When Zr5Al2C3 (R-3m) is calculated with GGA-PBE, the D(E) averaged from about 0.2 eV below to about 0.2 eV above EF is 0.300 states/eV per atom. When tetragonal V₂HfCN₂ (I4/mmm) (with the lattice vectors of Zr₂HfCN₂) is calculated with SCAN, the D(E) averaged from about 0.2 eV below to about 0.2 eV above EF is 0.338 states/eV per atom, the spin polarization near EF is 64.45 % and the highest spin moment of any atom is 1.806 Bohr magnetons. When orthorhombic CuInSn₂O₆ (Amm2) is calculated with r2SCAN meta-GGA, the D(E) averaged from about 0.2 eV below to about 0.2 eV above EF is 0.265 states/eV per atom, the spin polarization near EF is -84.16 % and the highest spin moment of any atom is 0.093 Bohr magnetons. When a 2D sheet of CrMoO₆ is calculated with GGA-PBE, the D(E) averaged from about 0.2 eV below to about 0.2 eV above EF is 0.153 states/eV per atom.